{"compound": "3C-SiC", "system": "Sr_C, net charge +4 e", "method": "PBEsol (partly with r2SCAN force constants) + T-matrix", "remark": "not checked against measurements; the defect's scattering is probably a little low; a weak resonance can come from the cell's size; from a small supercell, whose images affect the defect strongly; rough, as an atom is too loosely held to be harmonic", "phonon frequency at the scattering resonance [THz]": 0.99}